Calculated properties

r2SCAN meta-GGA predicts that ZnTi2N (Cmcm, no. 63) has a density of states within about 0.4 eV of the Fermi level of 0.510 states/eV per atom.